Computed values

We ran r2SCAN+rVV10 on the band of the C-C stretch of CH3 bonded to C (the highest in wavenumber of 3 such; 3 modes per cell) at the reacting site after the step Si-H* + Hf(NEt2)4 → Si-Hf(NEt2)3* + HNEt2 on Si(100)-(2×1), with one H on each dimer atom (1.2 nm² cell) (remark: the product may have lower forms) and found that its average bond length for the stretching mode is 1.521 Å, its Cartesian spring constant between the bonded atoms along the internuclear axis is 18.2 eV/Å² and its fraction of the band's vibrational character from the assigned motion is 51 %.
We ran rev-vdW-DF2 on the band of the O-H stretch of OH bonded to Hf (the 2nd highest in wavenumber of 3 such; one mode per cell) at the reacting site before the step Hf-O-H* + TiCl4 → Hf-O-TiCl3* + HCl (earlier: HfCl4 binds at O-H and loses Cl as HCl, then H2O replaces the grafted group's Cl with OH, releasing HCl (three times)) on low-cristobalite SiO₂(101) (single-silanol coverage: 4.9 nm⁻²) (1.6 nm² cell) and found that its average bond length for the stretching mode is 0.969 Å.